Simulation summary

Within HSE, Pca2₁ HfO2 with La on 3.12% and V on 3.12% of the cation sites (0 GPa, Hf30LaVO64 quasirandom supercell, single configuration) (remark: not checked against measurements) is found to have an isotropic aggregate bulk modulus, (K_V + K_R)/2 of 181 GPa and a VRH shear modulus of 97 GPa.
Within LDA, Pca2₁ HfO2 with Al on 9.38% and V on 9.38% of the cation sites (0 GPa, Hf26Al3V3O64 quasirandom supercell, single configuration) (remark: not checked against measurements) is found to have an isotropic aggregate bulk modulus, (K_V + K_R)/2 of 200 GPa and a VRH shear modulus of 81 GPa.
polar orthorhombic (Pca21) HfO2 with Mg on 3.12% of the cation sites and Ta on 6.25% of the cation sites (stress-free, one quasi-random Hf29Ta2MgO64 cell) was studied in HSE (remark: not checked against measurements), where its isotropic aggregate bulk modulus, (K_V + K_R)/2 equals 211 GPa and its VRH shear modulus equals 115 GPa.
Within r2SCAN+rVV10, polar orthorhombic HfO2 (space group Pca2_1) with 12.5% of the cations replaced by Gd and 6.25% of the anions replaced by F (0 GPa, Hf28Gd4O60F4 quasirandom supercell, single configuration) (remark: not checked against measurements) is found to have an isotropic aggregate bulk modulus, (K_V + K_R)/2 of 218 GPa and a VRH shear modulus of 107 GPa.
Within HSE, polar orthorhombic HfO2 (space group Pca2_1) with 3.12% of the cations replaced by La and 1.56% of the anions replaced by H (0 GPa, Hf31LaO63H quasirandom supercell, single configuration) (remark: not checked against measurements) is found to have an isotropic aggregate bulk modulus, (K_V + K_R)/2 of 213 GPa and a VRH shear modulus of 114 GPa.
Pca2₁ ZrO2 with Sc on 12.5% and W on 6.25% of the cation sites (0 GPa, Zr26Sc4W2O64 quasirandom supercell, single configuration) was studied in r2SCAN+rVV10 (remark: not checked against measurements), where its isotropic aggregate bulk modulus, (K_V + K_R)/2 equals 186 GPa and its VRH shear modulus equals 101 GPa.
monoclinic (P21/c) HfO2 with La on 12.5% of the cation sites and compensating vacancies on 3.12% of the O sites, with the dopants filling adjacent cation planes in turn, normal to the polar phase's a axis (stress-free, Hf28La4O62 cell) was studied in r2SCAN+rVV10 (remark: not checked against measurements), where its isotropic aggregate bulk modulus, (K_V + K_R)/2 equals 193 GPa and its VRH shear modulus equals 84 GPa.
Within r2SCAN+rVV10, tetragonal P42/nmc Hf0.5Zr0.5O2 with Ga and P substituting 3.12% and 3.12% of the cations, respectively (0 GPa, Hf15Zr15GaPO64 quasirandom supercell, single configuration) (remark: not checked against measurements; the tetragonal cell is distorted, and is tetragonal only on average) is found to have an isotropic aggregate bulk modulus, (K_V + K_R)/2 of 100 GPa and a VRH shear modulus of 34 GPa.
Within LDA, Sr-doped, O-deficient Pca2_1 Hf0.5Zr0.5O2 with Sr on 3.12% of cation sites and O vacancies on 1.56% (charge-compensating) plus 1.56% (uncompensated) of the O sites (0 GPa, Zr16Hf15SrO62 quasirandom supercell, single configuration) (remark: not checked against measurements) is found to have an isotropic aggregate bulk modulus, (K_V + K_R)/2 of 225 GPa and a VRH shear modulus of 104 GPa.
Pca2₁ Hf0.5Zr0.5O2 with Mg on 6.25% and W on 6.25% of the cation sites (0 GPa, Hf14Zr14Mg2W2O64 quasirandom supercell, single configuration) was studied in HSE (remark: not checked against measurements), where its isotropic aggregate bulk modulus, (K_V + K_R)/2 equals 182 GPa and its VRH shear modulus equals 101 GPa.
Within LDA, polar orthorhombic (Pca21) ZrO2 with Sr on 3.12% of the cation sites and Nb on 6.25% of the cation sites (stress-free, one quasi-random Zr29Nb2SrO64 cell) (remark: not checked against measurements) is found to have an isotropic aggregate bulk modulus, (K_V + K_R)/2 of 215 GPa and a VRH shear modulus of 105 GPa.
polar orthorhombic (Pca21) HfO2 with Sr on 6.25% of the cation sites and Ta on 12.5% of the cation sites (stress-free, one quasi-random Hf26Ta4Sr2O64 cell) was studied in r2SCAN+rVV10 (remark: not checked against measurements), where its isotropic aggregate bulk modulus, (K_V + K_R)/2 equals 209 GPa and its VRH shear modulus equals 105 GPa.
polar orthorhombic (Pca21) ZrO2 with Ge on 6.25% of the cation sites and Sn on 6.25% of the cation sites (stress-free, one quasi-random Zr28Ge2Sn2O64 cell) was studied in LDA (remark: not checked against measurements; uncertain, as one strain is very soft), where its isotropic aggregate bulk modulus, (K_V + K_R)/2 equals 198 GPa and its VRH shear modulus equals 93 GPa.
Pca2₁ HfO2 with Sc on 12.5% and Mo on 6.25% of the cation sites (0 GPa, Hf26Sc4Mo2O64 quasirandom supercell, single configuration) was studied in HSE (remark: not checked against measurements), where its isotropic aggregate bulk modulus, (K_V + K_R)/2 equals 171 GPa and its VRH shear modulus equals 99 GPa.
Within r2SCAN+rVV10, Pca2₁ HfO2 with Al on 6.25% and Mo on 3.12% of the cation sites (0 GPa, Hf29Al2MoO64 quasirandom supercell, single configuration) (remark: not checked against measurements; uncertain, as one strain is very soft) is found to have an isotropic aggregate bulk modulus, (K_V + K_R)/2 of 196 GPa and a VRH shear modulus of 108 GPa.
Pca2₁ HfO2 with Y on 12.5% and Mo on 6.25% of the cation sites (0 GPa, Hf26Y4Mo2O64 quasirandom supercell, single configuration) was studied in GGA-PBEsol (remark: not checked against measurements), where its isotropic aggregate bulk modulus, (K_V + K_R)/2 equals 186 GPa and its VRH shear modulus equals 96 GPa.